Simulation summary

| compound | space group | functional | conduction-band effective mass [m₀] |
|---|---|---|---|
| KNiPS4 | P42/mnm | DFT (PBE) | 1.09 |